Simulation summary

At the r2SCAN+D3(BJ) level, ClBr in No. 14 shows a density of 3.111 g/cm³, a mean distance to the nearest neighbour of 2.179 Å, a lattice constant a of 8.471 Å, a lattice constant b of 3.930 Å, a lattice constant c of 7.398 Å and a β of the conventional cell of 90.28 °.